Calculated properties

crystal & symmetry & functional & result \\
\hline
KRbO & No. 216 & LAK & energy at which optical absorption first reaches 10 per micrometre 3.170 eV; reflectance (589 nm) 11.05 %; real refractive index (589 nm) 1.996; optical constant k at λ = 589 nm 0.000; real refractive index (193 nm) 1.756; optical constant k at λ = 193 nm 0.687 \\
Ga3PNSb & No. 8 & PBEsol & incompressibility 74 GPa \\